According to r²SCAN, Fe replacing Cr (Fe(Cr)) in La2Cr2C3 (C2/m, no. 12) (sublattice concentration 1/8) has an energy of substitution of 0.48 eV. At the r²SCAN level, Heusler MnRh2Al(110) surface (6.3 Å slab) shows a mean NN distance of 2.549 angstrom, a height difference between the highest and lowest nuclei in the film of 4.436 angstrom and a min. internuclear distance of 2.505 angstrom. At the vdW-DF-cx level, Mn2ZnO6 (P-31m) (remark: doubtful: it includes the strain energy of another functional's geometry) shows a formation energy per atom of -1.57 eV atom⁻¹. At the HSE06 level, Ag2CdSiTe4(100) surface (I-42m, no. 121) (6.3 Å slab) shows an ionization energy of 5.62 eV. At the GGA-PBEsol level, the (100) surface of K2NaNbO4 (I-4) (5.7 Å film) shows an electron affinity (EA) of 0.93 eV. At the HSE06 level, Sc2SiSe(11-20) surface (R-3m, no. 166) (7.6 Å slab) shows a vacuum work function of 4.10 eV. According to r²SCAN, S replacing O (S(O)) in Sr2Ti2AsSbOF2 (I4mm, no. 107) (sublattice concentration 1/4) has an energy of substitution of 3.49 eV. At the HSE06 level, Mg replacing In (Mg(In)) (site 2 of 2) in Ti2In5 (P4/mbm, no. 127) (sublattice concentration 1/20) shows a density of states within about 0.4 eV of the Fermi energy of 0.519 states/eV per atom. According to TASK, CaPdRhGe2 (I-4m2) has a density of states within about 0.4 eV of the Fermi energy of 0.474 states/eV per atom. At the r²SCAN level, a neutral V vacancy in V3CoGaSe8 (R3m) (26-atom cell) shows a density of states within about 0.4 eV of the Fermi energy of 0.347 states/eV per atom, a spin polarization near EF of 39.06 %, a total magnetic moment per cell of 5.139 μB and a largest single-site spin moment (m_max) of 1.750 μB. At the r²SCAN level, F replacing O (F(O)) (next to 1 Zn) in Sr2CoZnO2Se2 (Cm, no. 8) (sublattice concentration 1/8) (remark: doubtful) shows a total magnetic moment per cell of 0.333 μB and a largest single-site spin moment (m_max) of 2.214 μB. At the HSE06 level, Ag replacing Pt (Ag(Pt)) in Sr5Pt2Sn (Fmmm, no. 69) (sublattice concentration 1/8) shows an energy of substitution of 1.61 eV.